Computed values

O vacancy near the interface of SiO2 on Si-strained Si0.75Ge0.25(001), 5.6 Å deep in the a-SiO2 layer measured from interface 2, bonded to 2 Si by r²SCAN (remark: one site in one model; shallow levels aren't counted) → stable charge across the gap of Si0.75Ge0.25 0.00 e
P on Si's site with added H near the interface of HfO2/SiO2 on Si0.75Ge0.25(001) strained to Si, depth 3.1 Å in Si0.75Ge0.25 from interface 1, upper Si0.75Ge0.25(001)/SiO2 interface by r²SCAN (remark: one site in one model; shallow levels aren't counted; the passivant doesn't stay bonded at the defect) → stable charge across the gap of Si0.75Ge0.25 0.00 e